Simulation summary

r2SCAN run on Sc₂Y₂Ge₂O (No. 139) finished: 11 component of the elastic stiffness tensor in Voigt notation = 203 GPa, 12 component of the elastic stiffness tensor in Voigt notation = 64.2 GPa, 13 component of the elastic stiffness tensor in Voigt notation = 48.4 GPa, 33 component of the elastic stiffness tensor in Voigt notation = 160 GPa, 44 component of the elastic stiffness tensor in Voigt notation = 53.4 GPa, 66 component of the elastic stiffness tensor in Voigt notation = 86.7 GPa
r2SCAN run on Ti4CP2 (Pbam) finished: 11 component of the elastic stiffness tensor in Voigt notation = 279 GPa, 12 component of the elastic stiffness tensor in Voigt notation = 117 GPa, 13 component of the elastic stiffness tensor in Voigt notation = 126 GPa, 22 component of the elastic stiffness tensor in Voigt notation = 269 GPa, 23 component of the elastic stiffness tensor in Voigt notation = 85.4 GPa, 33 component of the elastic stiffness tensor in Voigt notation = 232 GPa
r2SCAN run on SnGeO4 (I41md) finished: 11 component of the elastic stiffness tensor in Voigt notation = 433 GPa, 12 component of the elastic stiffness tensor in Voigt notation = 5.6 GPa, 13 component of the elastic stiffness tensor in Voigt notation = 159 GPa, 33 component of the elastic stiffness tensor in Voigt notation = 512 GPa, 44 component of the elastic stiffness tensor in Voigt notation = 116 GPa, 66 component of the elastic stiffness tensor in Voigt notation = 38.7 GPa
r2SCAN run on AgIr4S8 (C2/m) finished: 11 component of the elastic stiffness tensor in Voigt notation = 155 GPa, 12 component of the elastic stiffness tensor in Voigt notation = 82.5 GPa, 13 component of the elastic stiffness tensor in Voigt notation = 86.4 GPa, 22 component of the elastic stiffness tensor in Voigt notation = 229 GPa, 23 component of the elastic stiffness tensor in Voigt notation = 74.1 GPa, 33 component of the elastic stiffness tensor in Voigt notation = 220 GPa
r2SCAN run on Al₂Co₃Mn (No. 123) finished: 11 component of the elastic stiffness tensor in Voigt notation = 299 GPa, 12 component of the elastic stiffness tensor in Voigt notation = 131 GPa, 13 component of the elastic stiffness tensor in Voigt notation = 122 GPa, 33 component of the elastic stiffness tensor in Voigt notation = 310 GPa, 44 component of the elastic stiffness tensor in Voigt notation = 154 GPa, 66 component of the elastic stiffness tensor in Voigt notation = 157 GPa
r²SCAN+U run on LiFeGeO4 (Imma) finished: 11 component of the elastic stiffness tensor in Voigt notation = 303 GPa, 12 component of the elastic stiffness tensor in Voigt notation = 55.9 GPa, 13 component of the elastic stiffness tensor in Voigt notation = 102 GPa, 22 component of the elastic stiffness tensor in Voigt notation = 228 GPa, 23 component of the elastic stiffness tensor in Voigt notation = 106 GPa, 33 component of the elastic stiffness tensor in Voigt notation = 221 GPa
r²SCAN+rVV10 run on ordered Rb₁.₅K₀.₅AuAs (No. 6) finished: 44 component of the elastic stiffness tensor in Voigt notation = 14.8 GPa, 55 component of the elastic stiffness tensor in Voigt notation = 15.5 GPa, 66 component of the elastic stiffness tensor in Voigt notation = 9.7 GPa, 15 component of the elastic stiffness tensor in Voigt notation = -4.4 GPa, 25 component of the elastic stiffness tensor in Voigt notation = 7.7 GPa, 35 component of the elastic stiffness tensor in Voigt notation = 4.1 GPa
r2SCAN run on Au₂Ag₄La₃ (No. 12) finished: 11 component of the elastic stiffness tensor in Voigt notation = 85.9 GPa, 12 component of the elastic stiffness tensor in Voigt notation = 74.2 GPa, 13 component of the elastic stiffness tensor in Voigt notation = 49.7 GPa, 22 component of the elastic stiffness tensor in Voigt notation = 117 GPa, 23 component of the elastic stiffness tensor in Voigt notation = 67.5 GPa, 33 component of the elastic stiffness tensor in Voigt notation = 86.5 GPa
r2SCAN run on inverse spinel SnMg₂O₄ (No. 74) finished: 11 component of the elastic stiffness tensor in Voigt notation = 235 GPa, 12 component of the elastic stiffness tensor in Voigt notation = 67.6 GPa, 13 component of the elastic stiffness tensor in Voigt notation = 110 GPa, 22 component of the elastic stiffness tensor in Voigt notation = 301 GPa, 23 component of the elastic stiffness tensor in Voigt notation = 114 GPa, 33 component of the elastic stiffness tensor in Voigt notation = 207 GPa
r2SCAN run on AlMg₂Si (No. 11) finished: 44 component of the elastic stiffness tensor in Voigt notation = 40.8 GPa, 55 component of the elastic stiffness tensor in Voigt notation = 38.3 GPa, 66 component of the elastic stiffness tensor in Voigt notation = 34.8 GPa, 15 component of the elastic stiffness tensor in Voigt notation = 2.6 GPa, 25 component of the elastic stiffness tensor in Voigt notation = -2.0 GPa, 35 component of the elastic stiffness tensor in Voigt notation = 4.6 GPa
r²SCAN+rVV10 run on CsCuUTe3 (Cmcm) finished: 11 component of the elastic stiffness tensor in Voigt notation = 56.2 GPa, 12 component of the elastic stiffness tensor in Voigt notation = 15.8 GPa, 13 component of the elastic stiffness tensor in Voigt notation = 7.9 GPa, 22 component of the elastic stiffness tensor in Voigt notation = 29.2 GPa, 23 component of the elastic stiffness tensor in Voigt notation = 16.3 GPa, 33 component of the elastic stiffness tensor in Voigt notation = 78.5 GPa
r2SCAN run on SnAg₆Mg (No. 123) finished: 11 component of the elastic stiffness tensor in Voigt notation = 137 GPa, 12 component of the elastic stiffness tensor in Voigt notation = 48.1 GPa, 13 component of the elastic stiffness tensor in Voigt notation = 81.3 GPa, 33 component of the elastic stiffness tensor in Voigt notation = 106 GPa, 44 component of the elastic stiffness tensor in Voigt notation = 43.0 GPa, 66 component of the elastic stiffness tensor in Voigt notation = 6.1 GPa
r2SCAN run on PtCuBa₃O₆ (No. 15) finished: 44 component of the elastic stiffness tensor in Voigt notation = 43.6 GPa, 55 component of the elastic stiffness tensor in Voigt notation = 64.2 GPa, 66 component of the elastic stiffness tensor in Voigt notation = 36.4 GPa, 15 component of the elastic stiffness tensor in Voigt notation = 9.7 GPa, 25 component of the elastic stiffness tensor in Voigt notation = -8.2 GPa, 35 component of the elastic stiffness tensor in Voigt notation = -2.3 GPa
r2SCAN run on Rh₆MoMg₅ (No. 71) finished: 44 component of the elastic stiffness tensor in Voigt notation = 84.7 GPa, 55 component of the elastic stiffness tensor in Voigt notation = 61.0 GPa, 66 component of the elastic stiffness tensor in Voigt notation = 80.2 GPa
r²SCAN+U run on CrVO4-type TiPO4 (Cmcm) finished: 11 component of the elastic stiffness tensor in Voigt notation = 283 GPa, 12 component of the elastic stiffness tensor in Voigt notation = 87.9 GPa, 13 component of the elastic stiffness tensor in Voigt notation = 100 GPa, 22 component of the elastic stiffness tensor in Voigt notation = 161 GPa, 23 component of the elastic stiffness tensor in Voigt notation = 52.2 GPa, 33 component of the elastic stiffness tensor in Voigt notation = 124 GPa
r2SCAN run on CaB₂S₃O₁₃ (No. 11) finished: 11 component of the elastic stiffness tensor in Voigt notation = 135 GPa, 12 component of the elastic stiffness tensor in Voigt notation = 17.8 GPa, 13 component of the elastic stiffness tensor in Voigt notation = 8.0 GPa, 22 component of the elastic stiffness tensor in Voigt notation = 111 GPa, 23 component of the elastic stiffness tensor in Voigt notation = 30.0 GPa, 33 component of the elastic stiffness tensor in Voigt notation = 84.1 GPa